r2SCAN predicts that CoSi2 (Cmce, orthorhombic) has a field gradient Vzz (Co) of -1.28 ×10²¹ V/m², a field gradient's asymmetry (Co) of 0.35, a quadrupole coupling size (Co) of 13.0 MHz and a highest NQR line (Co) of 2.74 MHz. r2SCAN predicts that RuSc2B6 (Pbam, orthorhombic) has a nearest neighbours (B–B) of 1.71 Å, a nearest neighbours (Ru–B) of 2.27 Å and a nearest neighbours (Sc–B) of 2.47 Å. r2SCAN gives Sn4Ni2LaSr (Amm2, orthorhombic) an elastic constant (C11) of 136 GPa, an elastic constant (C12) of 33.0 GPa, an elastic constant (C13) of 64.1 GPa, an elastic constant (C22) of 109 GPa, an elastic constant (C23) of 52.7 GPa and an elastic constant (C33) of 116 GPa. r²SCAN+rVV10 gives AlSe (C2/m) a nearest neighbours (Al–Se) of 2.45 Å. r2SCAN predicts that Ga2Zn2Ir3 (R-3m, rhombohedral) has an electrons per atom (filled shells, Ga 4p) of 2.3 and a band centre from the Fermi level (filled shells, Ga 4p) of -4.33 eV. r2SCAN gives Rh5MgSc4 (P4/mmm, tetragonal) a unscreened plasma energy of free electrons of 4.43 eV, a least unscreened plasma energy over polarisations of 4.29 eV, a lowest plasmon of 10.81 eV, a plasmonic quality −ε1/ε2 at 633 nm of 0.59, a sunlight absorbed by an opaque piece of 40 % and a daylight through a 10 nm film of 41 %. r²SCAN+U gives NiSrF6 (R-3, rhombohedral) a calculated band gap of 2.78 eV. r2SCAN gives NbV2B4 (Immm) a permittivity at 633 nm (ε1) of -0.78 and a permittivity at 633 nm (ε2) of 20.